Simulation summary

r²SCAN predicts that Mg substituting for Bi in Pd6ZnBi in P4/mmm (1 in 4) has a unit cell dimension a of 3.989 angstrom, a c-axis lattice parameter of 7.850 angstrom, an average bond length at the dopant site (12 nearest neighbors) of 2.820 angstrom and a ΔV_atom/V_atom of -1.512 %.

HSE06 predicts that a neutral Sn-on-Au antisite (5-fold site) in Ba2Au3Sn4Ge in P-4m2 (30-atom cell, from the pure elements) (remark: doubtful: it includes the strain energy of another functional's geometry) has a defect formation energy of 0.79 eV.

HSE06+D3(BJ) predicts that tin-site vanadium in berndtite (SnS₂) in P3̄m1 (1 in 9) (remark: doubtful) has a theoretical maximum gap around the Fermi energy of 1.530 eV and a total magnetic moment per cell of 1.004 Bohr magnetons. Measurements on undoped SnS2 (CdI2 type, berndtite, P-3m1) find a band gap of 2.2 eV.

HSE06 predicts that monoclinic CuAgSb₂ in Pm (remark: doubtful: it includes the strain energy of another functional's geometry) has an enthalpy of mixing ΔH_mix from the Cmcm end members AgSb and CuSb of 27.56 meV/atom.

TM gives a Ge_Ga center in cubic Co₃GaC in Pm3̄m (1 in 7) (remark: doubtful: it includes the strain energy of another functional's geometry) a substitutional energy of 0.61 eV.

LDA gives a (110) slab of tetragonal In₂SbBi in I4̄2d (9.4 Å film) an electron affinity (EA) of 3.88 eV.

HSE06 predicts that MgPt2Ni in I4/mmm has a magnetization M of 0.40 μ_B/atom.

rev-vdW-DF2 predicts that a (112̄0) slab of rhombohedral IrNiSi₄ in R3̄m (5.9 Å film) (remark: doubtful: it includes the strain energy of another functional's geometry) has a surface energy per unit area of 1.54 J m-2.

PBEsol+DMFT predicts that the (110) surface of HfNi8 in I4/mmm (10.7 Å film) has a theoretical band gap Eg of 0.00 eV.

MS2 predicts that a neutral O vacancy (site 3 of 3) in CrHg5O6 in C2/c (24-atom cell, from the pure elements) (remark: doubtful: it includes the strain energy of another functional's geometry) has a defect formation energy of 1.45 eV.

r2SCAN+rVV10 gives orthorhombic Ca₃InN₃ in Cmcm (remark: doubtful: it includes the strain energy of another functional's geometry) a formation energy per atom of -0.80 eV/atom.

SevenNet-0 (machine-learned potential) predicts that a Si_P center (site 2 of 2) in trigonal Ga₆P₅As in P31m (1 in 15) has a substitutional energy of 1.16 eV.

r²SCAN gives CdGeO₃ ilmenite in R3̄ a formation energy per atom of -1.66 eV/atom.

MS0 gives Ir substituting for Rh in RhAl3 in P42/mnm (1 in 8) an electronic DOS in a window of about ±0.4 eV centered on the Fermi energy of 0.213 states/eV per atom.

HSE06 predicts that a neutral Se_Ga center in a sheet of GaSe (36-atom cell) (remark: doubtful) has an ionization potential (IP) of 5.85 eV.

HSE06 predicts that LaYTaNbO8 in C2 has a theoretical band gap Eg of 5.34 eV.

r2SCAN+D3(BJ)-ATM gives a (112̄0) slab of rhombohedral RhAl₃S₆ in R3̄ (12.0 Å film) an electron affinity (EA) of 5.73 eV.

PBEsol predicts that a neutral Hf vacancy (13-fold site) in Hf6IrSb2 in P31m (27-atom cell) has an electronic DOS in a window of about ±0.4 eV centered on the Fermi energy of 0.781 states/eV per atom.

r2SCAN+D3(BJ) predicts that a neutral Oᵢ center in tetragonal Au₈Cu in I4/mmm (27-atom cell, Cu-rich) has a defect formation energy of 1.14 eV.

LDA predicts that a (100) slab of tetragonal ScCoBN in P4/nmm (4.9 Å film) has an electronic DOS in a window of about ±0.2 eV centered on the Fermi energy of 0.745 states/eV per atom.

OFR2 gives hexagonal HfCuGa in P6̄2m an electronic DOS in a window of about ±0.4 eV centered on the Fermi energy of 0.328 states/eV per atom.

BLYP gives the (100) surface of PdIn2 in I4/mcm (9.8 Å film) a WF of 3.66 eV.

mBEEF predicts that a neutral Va_Si center (site 4 of 7) in orthorhombic Sn₅Si₇ in Pmm2 (24-atom cell, Sn-rich) (remark: doubtful: it includes the strain energy of another functional's geometry) has a defect formation energy of 2.91 eV.

r²SCAN predicts that a neutral Co_Al center (next to 6 Al, 3 Co and 3 Cu) in trigonal IrCoCu₂Al₆ in P3m1 (40-atom cell) has an average outward breathing displacement of the defect's nearest neighbours of -0.029 angstrom and a maximum host-atom displacement of 0.057 angstrom.